First-principles data

Q: What does ωB97X-D3(BJ) give for the gas-phase oxidative addition MoHCp(CO)2 + HCl → MoH2CpCl(CO)2?
A: The Hirshfeld charge on the Mo in the first reactant is 0.36 e, the Cl-H distance (reacting bond in the second reactant) is 1.28 Å, the Cl-H Mayer bond order (reacting bond in the second reactant) is 0.99 and the Hirshfeld charge on the Cl in the second reactant is -0.13 e.

Task: estimate the ωB97X-D3(BJ) result for the gas-phase reaction MoCp2 + C6H5OH → MoH(OC6H5)Cp2 (second reactant: a molecular model of a phenolic hydroxyl; surface modeled: an oxidised carbon mask, or a resist).
Answer: Hirshfeld charge on the Mo in the first reactant 0.36 e, H-O distance (reacting bond in the second reactant) 0.96 Å and H-O Mayer bond order (reacting bond in the second reactant) 0.96

Q: What does ωB97X-D3(BJ) give for the vapor-phase conversion of Mo(CH2CHCHCH2)2 into Mo(CH2CHCHCH2)2(SiH3)2 via Si2H6 oxidative addition?
A: The Hirshfeld charge on the Mo in the first reactant is 0.45 e, the Si-Si distance (reacting bond in the second reactant) is 2.33 Å, the Si-Si Mayer bond order (reacting bond in the second reactant) is 0.95 and the Hirshfeld charge on the Si at the reaction site in the second reactant is 0.2 e.

Q: What does ωB97X-D3(BJ) give for the vapor-phase conversion of Mo(C6H6)(CO)2 into MoH(C6H6)(OH)(CO)2 via H2O oxidative addition?
A: The Hirshfeld charge on the Mo in the first reactant is 0.32 e, the O-H distance (reacting bond in the second reactant) is 0.96 Å, the O-H Mayer bond order (reacting bond in the second reactant) is 1.00 and the Hirshfeld charge on the O in the second reactant is -0.33 e.